At the harmonic transition-state theory on RPBE//rev-vdW-DF2 level, the reaction SiF2CH3* → CH3* + SiF2* on Ru(0001) shows a log10 of the forward rate constant in s⁻¹ (200 °C) of 8.1, a log10 of the forward rate constant in s⁻¹ (300 °C) of 8.8, a log10 of the forward rate constant in s⁻¹ (400 °C) of 9.3 and a log10 of the backward rate constant in s⁻¹ (300 °C, per site at unit coverages) of 7.2.
According to harmonic transition-state theory on rev-vdW-DF2, the H-transfer step from adsorbed CH₃C(O)₂CHC(CH₃)O to the Mo(111) surface, CH₃C(O)₂CHC(CH₃)O* → CH₃C(O)₂CHC(CH₂)O* + H* (remark: this method missed its lab check on barriers) has a log10 of the forward rate constant in s⁻¹ (200 °C) of 11.6, a log10 of the forward rate constant in s⁻¹ (300 °C) of 11.8, a log10 of the forward rate constant in s⁻¹ (400 °C) of 11.9 and a log10 of the backward rate constant in s⁻¹ (300 °C, per site at unit coverages) of 8.0.